Formula & Case & Theory & Remark & Deformation energy of the surface [eV] & Interaction energy of the deformed adsorbate and surface [eV] & Nonlocal dispersion term of the adsorption energy [eV] & Zero-point energy change on adsorption [eV] & Highest harmonic wavenumber of the adsorbate [cm-1] \\
\hline
atomic N adsorbed on amorphous SiO2 with 4.1 Si-CH3 per nm² & coverage 0.69 per nm² & r2SCAN+rVV10 & one small patch, and a learned potential made the glass; at best metastable, as a reacted form is lower in r2SCAN+rVV10; a bond of the surface opens & 3.41 & -4.29 & -0.08 & 0.10 & 1063 \\